In5P3Te3 (space group Cm) by r²SCANh => calculated smallest direct gap 1.12 eV, calculated band gap with SOC 1.03 eV, mass density 5.27 g/cc, energy relative to competing phases 33 meV/atom